r2SCAN gives Ca3MgNb2O9 (P21/c) a ⟨V$_{Bader}$⟩(Ca) of 11.5 Å³, a ⟨V$_{Bader}$⟩(Mg) of 4.6 Å³, a ⟨V$_{Bader}$⟩(Nb) of 8.8 Å³ and a ⟨V$_{Bader}$⟩(O) of 13.6 Å³.

r²SCAN+rVV10 gives C$_{6}$H$_{6}$NO$_{6}$P (P2$_{1}$, No. 4) a ⟨V$_{Bader}$⟩(C) of 10.2 Å³, a ⟨V$_{Bader}$⟩(H) of 4.1 Å³, a ⟨V$_{Bader}$⟩(P) of 2.8 Å³, a ⟨V$_{Bader}$⟩(O) of 16.4 Å³ and a ⟨V$_{Bader}$⟩(N) of 6.8 Å³.

r2SCAN gives GeNa (P2$_{1}$/c, No. 14) a ⟨V$_{Bader}$⟩(Na) of 11.1 Å³ and a ⟨V$_{Bader}$⟩(Ge) of 39.1 Å³.

r²SCAN+rVV10 gives AuLaS$_{2}$SeSr (Cmcm, No. 63) a ⟨V$_{Bader}$⟩(Sr) of 19.5 Å³, a ⟨V$_{Bader}$⟩(La) of 20.6 Å³, a ⟨V$_{Bader}$⟩(Au) of 23.1 Å³, a ⟨V$_{Bader}$⟩(Se) of 29.9 Å³ and a ⟨V$_{Bader}$⟩(S) of 30.0 Å³.

r2SCAN predicts that Ga$_{2}$InN$_{3}$ (Cmc2$_{1}$, No. 36) has a ⟨V$_{Bader}$⟩(In) of 14.5 Å³, a ⟨V$_{Bader}$⟩(Ga) of 9.4 Å³ and a ⟨V$_{Bader}$⟩(N) of 14.1 Å³.

r²SCAN+rVV10 gives Cl$_{6}$InLiPb (P-31c, No. 163) a ⟨V$_{Bader}$⟩(Li) of 3.6 Å³, a ⟨V$_{Bader}$⟩(Pb) of 24.3 Å³, a ⟨V$_{Bader}$⟩(In) of 13.5 Å³ and a ⟨V$_{Bader}$⟩(Cl) of 31.0 Å³.

r²SCAN+rVV10 predicts that Fr2MnTe2S6 (P-3c1) has a ⟨V$_{Bader}$⟩(Fr) of 41.4 Å³, a ⟨V$_{Bader}$⟩(Mn) of 11.8 Å³, a ⟨V$_{Bader}$⟩(Te) of 25.8 Å³ and a ⟨V$_{Bader}$⟩(S) of 31.3 Å³.

r2SCAN gives Au$_{8}$Ga$_{3}$Sr$_{3}$ (C2/m, No. 12) a ⟨V$_{Bader}$⟩(Sr) of 18.0 Å³, a ⟨V$_{Bader}$⟩(Au) of 25.4 Å³ and a ⟨V$_{Bader}$⟩(Ga) of 15.4 Å³.

r2SCAN predicts that ScPt3Al2 (P63/mmc) has a ⟨V$_{Bader}$⟩(Sc) of 10.4 Å³, a ⟨V$_{Bader}$⟩(Pt) of 24.7 Å³ and a ⟨V$_{Bader}$⟩(Al) of 5.7 Å³.

r2SCAN gives Be$_{8}$Re$_{3}$W (P3m1, No. 156) a ⟨V$_{Bader}$⟩(W) of 19.0 Å³, a ⟨V$_{Bader}$⟩(Re) of 24.1 Å³ and a ⟨V$_{Bader}$⟩(Be) of 2.6 Å³.

r²SCAN+rVV10 gives NiPtTe$_{3}$ (R-3m, No. 166) a ⟨V$_{Bader}$⟩(Ni) of 12.9 Å³, a ⟨V$_{Bader}$⟩(Pt) of 20.5 Å³ and a ⟨V$_{Bader}$⟩(Te) of 27.1 Å³.

r2SCAN gives Ag$_{3}$I$_{6}$MnO$_{18}$ (P-1, No. 2) a ⟨V$_{Bader}$⟩(Ag) of 19.5 Å³, a ⟨V$_{Bader}$⟩(Mn) of 8.1 Å³, a ⟨V$_{Bader}$⟩(I) of 15.6 Å³ and a ⟨V$_{Bader}$⟩(O) of 14.2 Å³.

r2SCAN predicts that BrKO$_{3}$ (R3m, No. 160) has a ⟨V$_{Bader}$⟩(K) of 20.4 Å³, a ⟨V$_{Bader}$⟩(Br) of 13.0 Å³ and a ⟨V$_{Bader}$⟩(O) of 17.1 Å³.

r²SCAN+U gives Bi$_{2}$InMnO$_{6}$ (P1, No. 1) a ⟨V$_{Bader}$⟩(Bi) of 18.9 Å³, a ⟨V$_{Bader}$⟩(Mn) of 8.3 Å³, a ⟨V$_{Bader}$⟩(In) of 11.7 Å³ and a ⟨V$_{Bader}$⟩(O) of 13.1 Å³.

r2SCAN gives B$_{2}$DyOs (Pnma, No. 62) a ⟨V$_{Bader}$⟩(Dy) of 13.9 Å³, a ⟨V$_{Bader}$⟩(Os) of 18.1 Å³ and a ⟨V$_{Bader}$⟩(B) of 8.7 Å³.

r²SCAN+rVV10 predicts that ClIn$_{2}$Te (Pmmn, No. 59) has a ⟨V$_{Bader}$⟩(In) of 26.4 Å³, a ⟨V$_{Bader}$⟩(Te) of 38.5 Å³ and a ⟨V$_{Bader}$⟩(Cl) of 29.0 Å³.

r2SCAN gives α-SiZr (Pnma, No. 62) a ⟨V$_{Bader}$⟩(Zr) of 15.0 Å³ and a ⟨V$_{Bader}$⟩(Si) of 20.3 Å³.

r²SCAN+U predicts that Co$_{2}$CrO$_{24}$P$_{6}$V$_{3}$ (P1, No. 1) has a ⟨V$_{Bader}$⟩(Co) of 10.8 Å³, a ⟨V$_{Bader}$⟩(Cr) of 7.5 Å³, a ⟨V$_{Bader}$⟩(V) of 7.1 Å³, a ⟨V$_{Bader}$⟩(P) of 2.8 Å³ and a ⟨V$_{Bader}$⟩(O) of 14.8 Å³.

r2SCAN gives AuNSr$_{2}$Zn (P2$_{1}$/m, No. 11) a ⟨V$_{Bader}$⟩(Sr) of 19.8 Å³, a ⟨V$_{Bader}$⟩(Au) of 38.5 Å³, a ⟨V$_{Bader}$⟩(Zn) of 19.1 Å³ and a ⟨V$_{Bader}$⟩(N) of 19.5 Å³.

r²SCAN+rVV10 predicts that C$_{17}$H$_{12}$BrClN$_{2}$O (P-1, No. 2) has a ⟨V$_{Bader}$⟩(C) of 10.2 Å³, a ⟨V$_{Bader}$⟩(H) of 6.6 Å³, a ⟨V$_{Bader}$⟩(O) of 18.4 Å³, a ⟨V$_{Bader}$⟩(N) of 12.9 Å³, a ⟨V$_{Bader}$⟩(Br) of 37.1 Å³ and a ⟨V$_{Bader}$⟩(Cl) of 29.4 Å³.

r²SCAN+U gives O$_{4}$PaPu (R-3m, No. 166) a ⟨V$_{Bader}$⟩(Pa) of 15.0 Å³, a ⟨V$_{Bader}$⟩(Pu) of 17.2 Å³ and a ⟨V$_{Bader}$⟩(O) of 12.4 Å³.

r²SCAN+rVV10 predicts that CsMnS2 (C2/c) has a ⟨V$_{Bader}$⟩(Cs) of 38.8 Å³, a ⟨V$_{Bader}$⟩(Mn) of 12.6 Å³ and a ⟨V$_{Bader}$⟩(S) of 34.0 Å³.

r²SCAN+U gives AsCrO$_{4}$ (I4$_{1}$md, No. 109) a ⟨V$_{Bader}$⟩(Cr) of 7.5 Å³, a ⟨V$_{Bader}$⟩(As) of 6.2 Å³ and a ⟨V$_{Bader}$⟩(O) of 11.0 Å³.

r2SCAN gives NASICON-type Na$_{4}$O$_{12}$Si$_{3}$Zr$_{2}$ a ⟨V$_{Bader}$⟩(Na) of 9.1 Å³, a ⟨V$_{Bader}$⟩(Zr) of 10.0 Å³, a ⟨V$_{Bader}$⟩(Si) of 2.8 Å³ and a ⟨V$_{Bader}$⟩(O) of 17.1 Å³.